compound & symmetry & case & functional & remark & result \\
\hline
the reaction CH3NH* → CH2NH* + H* on Mo(110) & - & - & RPBE//rev-vdW-DF2 & not checked against measurements & reaction energy (each species adsorbed separately) -0.38 eV \\
layered hexagonal (held flat) Al0.67Sc0.33N with Ti on 18.8% of the cation sites and compensating vacancies on 6.25% of the cation sites & - & stress-free, one quasi-random Al20Sc16Ti9N48 cell & r2SCAN+rVV10 & not checked against measurements & energy relative to the wurtzite phase 9.0 meV per formula unit \\
the reaction N(CH3)2* → CH3NCH2* + H* on Si-terminated NiSi2(111) & - & - & rev-vdW-DF2 & - & C-H distance in the transition state (breaking bond) 1.82 Å; magnitude of the transition state's imaginary frequency (rigid slab) 484 cm-1; net Bader charge on the adsorbate in the transition state -0.80 e; zero-point correction to the forward barrier -0.15 eV \\
gas-phase reaction IrH(PF3)4 + NH3 → Ir(NH2)(PF3)4 + H2 & - & - & ωB97M-V//PBE0-D3(BJ) & not checked against measurements; a species has a lower, rearranged form & reaction enthalpy at 298 K 130.3 kJ/mol; Gibbs energy of reaction at 298 K and 1 bar 138 kJ/mol; Gibbs energy of reaction at 500 K and 1 bar 143 kJ/mol; Gibbs energy of reaction at 700 K and 1 bar 146 kJ/mol \\
wurtzite aluminum nitride & P6$_{3}$mc, hexagonal & Sc replacing Al, lowest-energy configuration for each charge state & HSE06 & not checked against measurements & relaxation volume (charge 0) 7.0 Å³; slope of the formation energy with tensile biaxial strain in the (001) plane (charge 0) -180 meV/%; slope of the formation energy with tensile strain under uniaxial stress along [100] (charge 0) -64 meV/% \\
aqueous oxidation of the Ge-Si bond of GeH-Si at a corner of a ten-atom cage cut from silicon and capped with H, as on a (111) face, with Si elsewhere (a cluster model of SiGe) by peracetic acid & - & 3 additional H2O treated explicitly, etchant at 1 mol dm⁻³, oxidation in one elementary step as an alternative to the lowest route found & ωB97M-V/C-PCM//B3LYP-D4 & this method missed its lab check; ωB97M-V's barriers for Ge and SiGe are far above those from measured etch rates & Gibbs energy barrier at 25 °C (largest rise from the reactants or any minimum reached first) 137.7 kJ/mol \\
hafnia (HfO$_{2}$) & P2$_{1}$/c, monoclinic & cleavage fracture on (001) planes, isostructural with baddeleyite, a < b < c, beta = 100 deg, cleavage plane between adjacent O layers 0.21 Å apart in the bulk & HSE06 on r2SCAN geometries & not checked against measurements & relaxed work of separation (both faces together, in the 1×1 cell) 3.29 J/m² \\
clean ruthenium (0001) surface & - & inhibitor layer of (3-aminopropyl)triethoxysilane (bound by APTES → SiC9H22NO3* + ½ H2), 0.6 molecules per nm² in a 1.57 nm² surface cell & r2SCAN+rVV10 & - & fraction of the surface covered by the molecules' van der Waals spheres 0.41; diameter of the widest opening 7.0 Å; mean height of the molecules' top atoms above the surface 7.2 Å \\
amorphous In-Ga-Zn oxide (In:Ga:Zn = 1:1:4) & - & O atom (bonded to 1 Ga and 3 Zn at 1.91 to 2.07 Å), defect-free, quenched sample 1 & HSE06 on r2SCAN geometries & such values missed their lab check; a learned potential made the glass & quadrupole coupling C_Q of ¹⁷O -1.47 MHz \\
dinickel silicide (Ni$_{2}$Si) & Pnma, orthorhombic & (012) surface, outer planes as cut: Si/Si/Ni/Ni at depths of 0.0/0.1/0.4/0.5 Å, axes: 5.0 × 3.7 × 7.0 Å & optB88-vdW//rev-vdW-DF2 & not checked against measurements & surface energy (at mid-range chemical potentials) 1.99 J/m² \\
clean p(2×2)-reconstructed Si(100) surface with asymmetric (buckled) dimers after uptake of 13.5 H atoms/nm² & - & surface unit cell of 1.18 nm² & r2SCAN+rVV10 & a rebuilt layer, which a real surface needn't reach & number of broken back bonds in the cell 5 \\
the gas-phase reaction V(nPr)4 → VH(nPr)3 + propene & - & - & PBE0-D3(BJ) & not checked against measurements & reaction enthalpy at 298 K 135.3 kJ/mol; reaction entropy at 298 K and 1 bar 184 J/(mol K) \\
a-InGaZnO$_{4}$ cooled at a rate of 270 × 10¹² K/s & - & O atom (bonded to 3 In and 1 Ga at 1.87 to 2.33 Å), pristine, quenched model 3 & r2SCAN & such values missed their lab check; a learned potential made the glass & quadrupole coupling C_Q of ¹⁷O 2.68 MHz; field-gradient asymmetry η 0.77 \\
the gas-phase dissociative electron attachment e⁻ + HNEtMe → CH2NHMe + CH3⁻ & - & parent molecule: ethylmethylamine & PBE0-D3(BJ)//ωB97X-D3(BJ) & not checked against measurements & thermochemical threshold energy at 0 K 3.41 eV \\
B2 nickel monoaluminide & - & - & r2SCAN + Boltzmann transport with electron-phonon scattering & this method missed its lab check on Hall coefficients for a constant mean free path & ordinary weak-field Hall coefficient at 295 K (negative if electron-like) 0.359 ×10⁻¹⁰ m³/C; phonon-limited Hall mobility at 295 K 6.8 cm²/(V s) \\
low-quartz SiO$_{2}$ (0001) surface covered with geminal silanols at 9.7 OH groups per nm² & - & etch step (*O)Si(OH)3 + H2O(g) + H2O(g) → *OH + H2O(g) + Si(OH)4(g) (H2O breaking the last Si-O back bond, with a second H2O as the proton's relay; once the site has reacted with 1 H2O), 1.44 nm² supercell & transition-state theory on HSE06-D3(BJ)//r2SCAN+rVV10 & r2SCAN+rVV10 missed its lab check on barriers; a higher saddle may lie on the way; the products lie above the transition state & log10 of the rate constant of crossing the barrier in s⁻¹ (from the adsorbed state, 25 °C) -26.6; log10 of the rate constant of crossing the barrier in s⁻¹ (from the adsorbed state, 250 °C) -10.4; log10 of the rate constant of crossing the barrier in s⁻¹ (from the adsorbed state, 600 °C) -1.8 \\
alpha-gallium(III) nitride & - & Re replacing Ga & r2SCAN with HSE06 band edges & spin-orbit coupling matters here, and is left out; less sure for a partly filled d or f shell; the host's gap may be too narrow & transition level above valence band (+2/+1) 2.11 eV; transition level below conduction band (+2/+1) 1.10 eV; transition level above valence band (+1/0) 2.88 eV; transition level below conduction band (+1/0) 0.33 eV \\
gas-phase formation of SiCl(CH$_{3}$)$_{3}$ and CH$_{4}$ from Si(CH$_{3}$)$_{4}$ and HCl by protonolysis & - & - & ωB97X-D3(BJ) & - & Si-Cl distance (new bond in the first product) 2.08 Å; Si-Cl Mayer bond order (new bond in the first product) 1.09; Hirshfeld charge on the Si in the first product 0.39 e; H-C distance (new bond in the second product) 1.10 Å; H-C Mayer bond order (new bond in the second product) 1.00 \\
amorphous oxide with a metal composition of In:Ga:Zn = 4:2:3 & - & Zn atom (neighbours O at 1.88, 1.96, 1.97 and 2.02 Å; nearest metal Zn at 2.98 Å; 2.59 Å from the defect) at interstitial H (charge +1; as a hydroxyl; nearest metals Zn at 2.4 Å, In at 2.5 Å, Zn at 2.6 Å, In at 2.7 Å and Ga at 3.0 Å) & HSE06 ΔSCF on r2SCAN geometries & not checked against measurements; a learned potential made the glass; without the cell's charged background, about 0.2 eV higher per unit of positive charge & core-level Zn 2p binding-energy shift (relative to its element's mean in the defect-free film) 0.50 eV \\
a 5-atom Au cluster on bare TiN(111), ending in Ti & - & unreacted with the surface & RPBE & the same calculation in r2SCAN+rVV10 missed its lab check; the program warned about an electronic state; the slab's magnetism may be an artefact & energy of the heaped or upright form less the flat-lying form 0.97 eV \\
gaseous AsFBr2⁺ & - & doublet, cation of: dibromofluoroarsine & ωB97X-D3(BJ) & - & Hirshfeld charge on the As atom 0.62 e; Hirshfeld charge on the F atom -0.08 e; Hirshfeld charge on each Br atom 0.23 e; Hirshfeld spin population on the As atom 0.44; Hirshfeld spin population on the F atom 0.08; Hirshfeld spin population on each Br atom 0.24 \\
carbon (C) & Fd$\bar{3}$m, cubic & Gd substitutional, net charge -1 e & HSE06 & from a small supercell, whose images affect the defect strongly & on-site force constant of Gd (in any direction) 39.3 eV/Å² \\
the gas-phase reaction GeI4 + H2S → GeI3(SH) + HI & - & - & r2SCAN-D4//PBE0-D3(BJ) & not checked against measurements; the barrier from the reactants' complex may be much higher & activation enthalpy at 298 K (one step, from separated reactants) 111.8 kJ/mol \\
amorphous ternary oxide containing indium and zinc in a mole ratio of 5 to 1 & - & In atom (bonded to 6 O at 2.14 to 2.29 Å), pristine, quenched model 1 & LAK on r2SCAN geometries & such values missed their lab check, which had only other elements; a learned potential made the glass & quadrupole coupling C_Q of ¹¹⁵In 208 MHz \\
decomposition of chemisorbed or physisorbed CH$_{3}$CCHCCH$_{3}$ to surface-bound CH$_{3}$CCHCCH$_{2}$ and H on Al/Sc-terminated Al$_{3}$Sc(111) & - & - & r2SCAN+rVV10//rev-vdW-DF2 & the same calculation in rev-vdW-DF2 missed its lab check & activation barrier from the adsorbed reactant 1.02 eV \\
adsorbate-free Cu(111) & - & N atom (bonded to C and N, and to Cu of the surface) of intact adsorbed 1,2,4-triazole, coverage = 1.14/nm2 & r2SCAN ΔSCF on r2SCAN+rVV10 geometries & its lab check passed, but had no case like this & core-level N 1s binding energy (from the Fermi level, calibrated to one measured line) 400.28 eV \\
amorphous Ga-Zn oxide (Ga:Zn = 1:1) & - & Ga atom (neighbours O at 1.84, 1.85, 1.89 and 1.92 Å; nearest metal Ga at 3.14 Å; 4.67 Å from the defect) at an O vacancy (charge +1; the missing O was bonded to 2 Ga and 1 Zn; nearest metals Ga at 1.9 Å, Zn at 1.9 Å, Ga at 2.5 Å, Zn at 3.0 Å and Ga at 3.4 Å) & LAK on r2SCAN geometries & not checked against measurements; a learned potential made the glass; the isotropic part lacks core polarization; this form is never the stable one in HSE06 & isotropic ⁶⁹Ga hyperfine coupling 20.2 MHz; principal ⁶⁹Ga hyperfine value (smallest in size) 18.2 MHz; principal ⁶⁹Ga hyperfine value (middle in size) 18.2 MHz; principal ⁶⁹Ga hyperfine value (largest in size) 24.2 MHz \\
gaseous GeH2FCl & - & name: chlorofluorogermane & PBE0-D3(BJ)//ωB97X-D3(BJ) & - & vertical ionization energy 11.60 eV \\
initially bare rutile TiO$_{2}$(110) surface at HBr coverage of 7.8 nm⁻² & - & removal of one surface atom as H2O(g), surface unit cell of 1.15 nm² & RPBE//r2SCAN+rVV10 & not checked against measurements; an upper bound; sensitive to the slab's thickness & removal energy (at the easiest site found, with any ligands taken from the surface) 0.45 eV \\
RuTi & Pm$\bar{3}$m, cubic & Cu replacing Ru & r2SCAN & - & Bader charge of Cu -0.79 e; magnetic moment of Cu 0.0 μB; relaxation volume -0.2 Å³; shortest Cu-Ti distance 2.65 Å; shortest Cu-Ru distance 3.05 Å \\
amorphous oxide with a metal composition of In:Ga:Zn = 5:1:6 & - & O atom (of a hydroxyl; neighbours Zn at 1.99 Å (which has 4 O), In at 2.28 Å (6 O), In at 2.38 Å (4 O); H at 0.975 Å; 0.97 Å from the defect) at interstitial H (charge -1; as a hydroxyl; nearest metals Zn at 2.4 Å, In at 2.6 Å, In at 2.8 Å, In at 2.9 Å and In at 3.1 Å) & HSE06 ΔSCF on r2SCAN geometries & a learned potential made the glass; metals trap two of the electrons, and in HSE06 such forms are almost never as stable as charge +1; includes a lasting rearrangement of the glass; without the cell's charged background, about 0.2 eV higher per unit of positive charge & core-level O 1s binding-energy shift (relative to its element's mean in the defect-free film) 1.51 eV \\
decomposition of adsorbed CH$_{3}$N(CH)CH to adsorbed CH$_{3}$NCH and adsorbed CH on the Ni(111) surface & - & - & harmonic transition-state theory on rev-vdW-DF2 & this method missed its lab check on barriers & log10 of the forward rate constant in s⁻¹ (200 °C) 6.4; log10 of the forward rate constant in s⁻¹ (300 °C) 7.5; log10 of the forward rate constant in s⁻¹ (400 °C) 8.3; log10 of the backward rate constant in s⁻¹ (300 °C, per site at unit coverages) 2.9 \\